{"formula": "free-standing slab model of the anatase (I41/amd) TiO2 (100) surface containing 8 cation layers", "case": "2×1 in-plane cell, 3 excess O bonded as peroxide on each of the two surfaces per 72 Å²", "xc": "PBEsol on r2SCAN+rVV10 geometries", "remark": "not checked against measurements; these methods wrongly put other TiO2 phases below rutile", "total energy minus the energies of bulk rutile (P42/mnm) and isolated O2 at 0 K [meV per cation]": 233.3, "bulk energy of the corresponding polymorph with respect to rutile (P42/mnm) [meV per cation]": -63.4}